DFT results

Q: What does DFT-PBEsol give for the (21-30) face of HfNbMn$_4$ in P6$_3$mc?
A: The work function is 4.14 eV.

Task: estimate the DFT-r2SCAN result for the (111) surface of Mn3IrSi in P213.
Answer: surface energy 1.73 J/m2